Calculated properties

a hexagonal Hf$_{5}$Ge$_{3}$(10$\bar{1}$0)/pyrite-type CuS$_{2}$(110) junction was studied in r2SCAN+rVV10, where its work of separation equals 4.24 J/m², its shortest distance across equals 2.29 Å and its contact potential equals -1.73 eV.
Within r2SCAN+rVV10, Fddd TiGe2(010) on P-3m1 BaMg2P2(0001) is found to have a shortest distance across of 2.30 Å and an interface dipole of 1.54 eV.
Within r2SCAN+rVV10 with HSE06 band edges, cubic AlP(110) with a B2 PrMg(110) overlayer (remark: this method failed a lab check: a barrier's change between two metals on one substrate; 4f levels left out) is found to have an electron barrier of 0.551 eV and a hole barrier of 1.71 eV.
an orthorhombic NiSi(001)/trigonal CdAs$_{2}$O$_{6}$(10$\bar{1}$0) junction was studied in r2SCAN+rVV10, where its shortest distance across equals 1.59 Å and its interface dipole equals -1.57 eV.
the rhombohedral NaScO$_{2}$(10$\bar{1}$4)/cubic InAs(110) heterointerface was studied in r2SCAN+rVV10 with HSE06 band edges, where its valence offset (film less substrate) equals -2.01 eV and its conduction offset (film less substrate) equals 3.48 eV.
Fm-3m NaBr(100) on F-43m GaP(110) was studied in r2SCAN+rVV10, where its work of separation equals 0.213 J/m², its shortest distance across equals 2.66 Å and its interface dipole equals -0.612 eV.
Within r²SCAN, orthorhombic Cu$_{5}$Au(151) (Cmmm) is found to have a work function of 4.71 eV.
the rhombohedral RbLuSe$_{2}$(10$\bar{1}$4)/tetragonal BaTiO$_{3}$(210) heterointerface was studied in r2SCAN+rVV10 with HSE06 band edges, where its valence offset (film less substrate) equals 2.06 eV and its conduction offset (film less substrate) equals 1.43 eV.